Calculated properties

formula	space group	case	theory	remark	result
Ba2CdPBi	Cmc21	-	SCAN+rVV10	-	directionally averaged hole effective mass (harmonic mean) 0.164 m_e; median optical excitation energy 3.102 eV
orthorhombic Mg<sub>4</sub>SSe<sub>3</sub>	Amm2, orthorhombic	(001)-plane biaxial strain: +2.4%	vdW-DF-cx	-	directionally averaged hole effective mass (harmonic mean) 0.594 m_e
orthorhombic Sb<sub>2</sub>S<sub>3</sub>	-	(100)-plane biaxial strain: +0.75%	r2SCAN+D3(BJ)	-	directionally averaged hole effective mass (harmonic mean) 0.630 m_e; E<sub>strained</sub> − E<sub>unstrained</sub> 0.669 meV/atom; mean in-plane stress σ<sub>∥</sub> (positive = tensile) 0.627 GPa
potassium sodium lanthanum fluoride (K2NaLaF6)	I4/m, #87	-	HSE06	doubtful	directionally averaged hole effective mass (harmonic mean) 3.942 m_e